Simulation summary

Crystal  Symmetry  Case  Functional  Remark  Substitution energy [eV]
zirconium carbosulfide MAX phase  -  point defect Ti<sub>Zr</sub>, 1/16 substitution  DFT (r2SCAN)  -  0.57
SnSiO4  P2  Sb substituting for Sn (site 2 of 2), 1 in 6  DFT (LDA)  doubtful: it includes the strain energy of another functional's geometry  1.99
C5 Ge1 Si6  Pmm2, #25  point defect Ga<sub>Si</sub> (site 1 of 4), 1/24 substitution  PET-OMAD-S (machine-learned potential)  -  0.82
monoclinic hafnium oxide  -  point defect Bi<sub>Hf</sub>, 1/8 substitution  RPBE  doubtful: it includes the strain energy of another functional's geometry  8.43